Calculated properties

PBEsol on r2SCAN+rVV10 geometries gives a free-standing (010) slab of antipolar orthorhombic (Pbca) Hf₀.₅Zr₀.₅O₂ with 6 cation layers (top and bottom each with 2 NH instead of O per 51 Å² cell, alternating atomic layers of Hf and Zr, (hkl) in the 10.0 × 5.2 × 5.1 Å setting) (remark: not checked against measurements; the bare film is only metastable) an energy change from the bare film (per O replaced by NH, taking up NH3 and giving off H2O, negative if favorable) of 0.782 eV.

HSE06 on r2SCAN+rVV10 geometries gives a T-phase (P42/nmc) HfO₂ (112) film with 8 layers of metal ions and vacuum on both sides (indexed in a 3.6 × 3.6 × 5.2 Å basis, double-sided replacement of oxygen with NH, 3 per side per 36 Å² cell) (remark: not checked against measurements; the bare film is only metastable) an energy change from the bare film (per O replaced by NH, taking up NH3 and giving off H2O, negative if favorable) of 0.725 eV.

HSE06 on r2SCAN+rVV10 geometries gives a free-standing (011) slab of polar orthorhombic (Pca21) ZrO₂ with 6 cation layers (polar along c, 1×2 lateral cell, O²⁻ excess on the positive face and equal deficit on the negative face, each 1 per 76 Å²) (remark: not checked against measurements; the bare film is only metastable) an energy change from the bare film (per pair of charges put on the faces, negative if favorable) of -1.862 eV and a change in ionisation energy from the bare film (from the bulk band edge, mean of both faces) of -0.30 eV.